When the (100) surface of TiCoNiZn (space group I-4m2) (7.7 Å film) is calculated with SCAN+rVV10 (remark: doubtful: it includes the strain energy of another functional's geometry), the specific surface energy is 2.7 J/m2.
We ran Stillinger-Weber (force field) on a (100)-oriented Cd2HgTe3 surface (space group Pmn2_1, no. 31) (d_slab = 9.2 Å) and found that its specific surface energy is 0.5 J/m2.